DFT results

When AlMeCl2 adsorbed on amorphous HfO2 with 6.7 OH per nm² (molecular adsorption, coverage 0.84 nm⁻²) is calculated with r2SCAN+rVV10 (remark: partly dissociated, with a bond stretched by over 18%; one small patch, and a learned potential made the glass), the shortest bond from adsorbate Cl to surface Hf is 2.68 Å, the shortest bond from adsorbate Al to surface O is 1.83 Å, the shortest hydrogen bond (O-H···Cl, from the surface's H to the acceptor) is 2.20 Å, the largest change in Al-Cl bond length on adsorption is 0.501 Å, the largest change in Al-C bond length on adsorption is 0.019 Å and the largest change in C-H bond length on adsorption is 0.005 Å.